Computed values

At the r2SCAN+rVV10 level, tetragonal SrZnBi2 (#139) shows an unscreened plasma energy of the conduction electrons of 4.06 eV, a lowest bare plasma energy over all polarisations of 0.71 eV, a lowest-energy plasmon of 12.63 eV, a solar absorptance α_s (opaque) of 48 %, a luminous transmittance of a 10 nm thick film of 30 % and a hyperbolic spectral bandwidth Δ(ħω) of 1.12 eV. At the r2SCAN meta-GGA level, hexagonal CaRh2Ga3 (#191) shows an unscreened plasma energy of the conduction electrons of 3.86 eV, a lowest bare plasma energy over all polarisations of 2.40 eV, a lowest-energy plasmon of 14.55 eV, a plasmonic figure of merit −ε′/ε″ at 633 nm of 0.55, a solar absorptance α_s (opaque) of 38 % and a luminous transmittance of a 10 nm thick film of 38 %. At the r2SCAN meta-GGA level, tetragonal WPt3 (#139) shows an unscreened plasma energy of the conduction electrons of 5.09 eV, a lowest bare plasma energy over all polarisations of 3.95 eV, a solar absorptance α_s (opaque) of 39 %, a luminous transmittance of a 10 nm thick film of 12 %, a hyperbolic spectral bandwidth Δ(ħω) of 0.00 eV and an avg. Im ε_inter for λ from 800 to 2500 nm of 36. According to r2SCAN meta-GGA, hexagonal HfOsGe (#189) has an unscreened plasma energy of the conduction electrons of 4.14 eV, a lowest bare plasma energy over all polarisations of 2.33 eV, a lowest-energy plasmon of 21.76 eV, a solar absorptance α_s (opaque) of 48 %, a luminous transmittance of a 10 nm thick film of 25 % and a hyperbolic spectral bandwidth Δ(ħω) of 0.23 eV. At the r2SCAN meta-GGA level, orthorhombic La2Pd2Pt6Sb (#38) shows an unscreened plasma energy of the conduction electrons of 3.42 eV, a lowest bare plasma energy over all polarisations of 2.37 eV, a lowest-energy plasmon of 11.88 eV, a plasmonic figure of merit −ε′/ε″ at 633 nm of 0.22, a solar absorptance α_s (opaque) of 40 % and a luminous transmittance of a 10 nm thick film of 24 %. At the r2SCAN meta-GGA level, monoclinic Ca2Ni2Ga3 (#12) shows an unscreened plasma energy of the conduction electrons of 4.12 eV, a lowest bare plasma energy over all polarisations of 3.27 eV, a lowest-energy plasmon of 13.46 eV, a plasmonic figure of merit −ε′/ε″ at 633 nm of 0.03, a solar absorptance α_s (opaque) of 43 % and a luminous transmittance of a 10 nm thick film of 29 %. At the r2SCAN meta-GGA level, rhombohedral Sc2Ni3Si (#166) shows an unscreened plasma energy of the conduction electrons of 4.51 eV, a lowest bare plasma energy over all polarisations of 3.67 eV, a lowest-energy plasmon of 16.83 eV, a plasmonic figure of merit −ε′/ε″ at 633 nm of 0.32, a solar absorptance α_s (opaque) of 39 % and a luminous transmittance of a 10 nm thick film of 30 %. According to r2SCAN meta-GGA, orthorhombic YbCu2 (#74) has an unscreened plasma energy of the conduction electrons of 3.92 eV, a lowest bare plasma energy over all polarisations of 3.66 eV, a lowest-energy plasmon of 7.24 eV, a plasmonic figure of merit −ε′/ε″ at 633 nm of 0.51, a solar absorptance α_s (opaque) of 33 % and a luminous transmittance of a 10 nm thick film of 28 %. At the r2SCAN meta-GGA level, tetragonal Pd6ZnSb (#123) shows an unscreened plasma energy of the conduction electrons of 3.93 eV, a lowest bare plasma energy over all polarisations of 3.61 eV, a plasmonic figure of merit −ε′/ε″ at 633 nm of 0.31, a solar absorptance α_s (opaque) of 36 %, a luminous transmittance of a 10 nm thick film of 19 % and a hyperbolic spectral bandwidth Δ(ħω) of 0.00 eV. According to r2SCAN meta-GGA, orthorhombic MnRh4Al3 (#47) has an unscreened plasma energy of the conduction electrons of 3.77 eV, a lowest bare plasma energy over all polarisations of 3.54 eV, a solar absorptance α_s (opaque) of 47 %, a luminous transmittance of a 10 nm thick film of 26 % and an avg. Im ε_inter for λ from 800 to 2500 nm of 28. According to r2SCAN meta-GGA, orthorhombic Mo2OsB2 (#58) has an unscreened plasma energy of the conduction electrons of 3.83 eV, a lowest bare plasma energy over all polarisations of 3.23 eV, a plasmonic figure of merit −ε′/ε″ at 633 nm of 0.09, a solar absorptance α_s (opaque) of 36 %, a luminous transmittance of a 10 nm thick film of 16 % and a hyperbolic spectral bandwidth Δ(ħω) of 0.00 eV. At the r2SCAN+rVV10 level, tetragonal YSnBi2 (#123) shows an unscreened plasma energy of the conduction electrons of 6.28 eV, a lowest bare plasma energy over all polarisations of 5.17 eV, a lowest-energy plasmon of 13.85 eV, a plasmonic figure of merit −ε′/ε″ at 633 nm of 0.41, a solar absorptance α_s (opaque) of 34 % and a luminous transmittance of a 10 nm thick film of 24 %. According to r2SCAN meta-GGA, MgAg4Au5 (P4/mmm) has an unscreened plasma energy of the conduction electrons of 7.42 eV, a lowest bare plasma energy over all polarisations of 7.18 eV, a plasmonic figure of merit −ε′/ε″ at 633 nm of 2.8, a solar absorptance α_s (opaque) of 18 %, a luminous transmittance of a 10 nm thick film of 46 % and a hyperbolic spectral bandwidth Δ(ħω) of 0.00 eV. According to r2SCAN meta-GGA, orthorhombic YNi2Al3 (#63) has an unscreened plasma energy of the conduction electrons of 3.74 eV, a lowest bare plasma energy over all polarisations of 3.15 eV, a lowest-energy plasmon of 15.45 eV, a solar absorptance α_s (opaque) of 47 %, a luminous transmittance of a 10 nm thick film of 30 % and a hyperbolic spectral bandwidth Δ(ħω) of 0.00 eV. At the r2SCAN meta-GGA level, orthorhombic Mo2IrB2 (#58) shows an unscreened plasma energy of the conduction electrons of 3.41 eV, a lowest bare plasma energy over all polarisations of 2.79 eV, a plasmonic figure of merit −ε′/ε″ at 633 nm of 0.28, a solar absorptance α_s (opaque) of 35 %, a luminous transmittance of a 10 nm thick film of 17 % and a hyperbolic spectral bandwidth Δ(ħω) of 0.00 eV. At the r2SCAN meta-GGA level, orthorhombic Ti6MnRu5 (#71) shows an unscreened plasma energy of the conduction electrons of 4.58 eV, a lowest bare plasma energy over all polarisations of 4.47 eV, a lowest-energy plasmon of 10.74 eV, a solar absorptance α_s (opaque) of 43 %, a luminous transmittance of a 10 nm thick film of 8 % and a hyperbolic spectral bandwidth Δ(ħω) of 0.00 eV.